At the r2SCAN+rVV10 level, BiY4Te7 (P-4m2) shows a volume per atom of 29.0 Å³ per atom.
According to r²SCAN, Sc5Si4 (P41212) has a magnetic moment per atom of 0.00 μB per atom.
At the r2SCAN+rVV10 level, CrV5(130) (Cmmm) shows a surface energy of 2.84 J m⁻².
According to Eliashberg theory (on r2SCAN's linear response, with PBEsol's spin-orbit correction), WNb4Ta4 (I4/mmm) has a Sommerfeld coefficient γ (r2SCAN, SOC-corrected where applicable) of 44.54 mJ/(mol K²), an anisotropic Eliashberg Tc (r2SCAN, with any spin-orbit correction) of 7.7 K, an electron-phonon coupling constant λ of 0.91, an isotropic Eliashberg Tc of 7.6 K, a relative spread of the superconducting gap over the Fermi surface (r2SCAN, with any SOC correction) of 28 % and a clean-limit λL (r2SCAN, SOC-corrected where applicable) of 44 nm.
At the r²SCAN level, W2Sr5N7 (P-1) shows a magnetic moment per atom of 0.00 μB per atom.
At the r²SCAN level, Sc2KF7(110) (Cmmm) shows a surface energy of 0.37 J m⁻².
According to anisotropic Eliashberg theory in PBEsol, Nb2BN (Cmcm) has a Tc obtained by solving the anisotropic Eliashberg equations of 8.0 K.
At the r²SCAN level, K2Sr(SO4)2 (potassium strontium sulfate) (R-3m) (remark: without LO-TO splitting) shows a maximum zone-center phonon frequency (no LO-TO splitting) of 1158 cm-1.
At the HSE level, CrTiNbSe4 (Cm) shows a computed band gap of 0.00 eV.
At the perturbation theory (r2SCAN) level, ScBiS3 (Pnma) (temperature: 600, bands: hse06, carriers: holes, doping: 19) shows an electronic dielectric constant supplied to AMSET of 8.4.
At the GGA-PBEsol level, Ag2Pd15La2 (R-3m) shows a 300 K nanowire resistivity for a square cross section 8 nm on a side of 75.0 micro-ohm cm.
At the AMSET without the carriers' screening of phonons (r2SCAN's bands fitted to HSE06's, with spin-orbit coupling) level, ordered Cs1.5Na0.5S (Ibam) shows a ratio of POP to total scattering rate for electrons in the pristine crystal at T = 600 K of 97 %, a ratio of the maximum n-type power factor along the best axis to the worst-axis power factor at the same carrier concentration (AMSET, 600 K) of 1.3, a maximum n-type power factor along the best axis at 600 K (AMSET) of 1.6 μW/(cm K²), an n-type electrical conductivity from AMSET at a carrier density of 10¹⁹ cm⁻³ and T = 600 K of 15 S/cm and an electron drift mobility μ computed using AMSET at a carrier density of 10¹⁹ cm⁻³ and 600 K of 9 cm² V⁻¹ s⁻¹.
At the r2SCAN+rVV10 level, ZnCd2Te3 (Cc) shows a heat of formation of -0.52 eV/atom.
At the DD-RSH-CAM with spin-orbit coupling level, AlGeSe (R-3m) shows a computed band gap of 1.47 eV.
At the r²SCAN level, Fe6SiB2 (Immm) shows a maximum magnetic moment on an individual atom of 2.53 μ_B, a magnetisation μ0M of 1.76 T, a magnitude of the spin polarization at the Fermi level of 39 % and a min(E_non-FM) − EFM of 95 meV per magnetic atom.
At the r²SCAN level, SnIn2ZnO6 (R3) (temperature: 300, carriers: holes, doping: 19) shows a ħω_po of 61 meV and a longitudinal elastic stiffness given to AMSET of 249 GPa.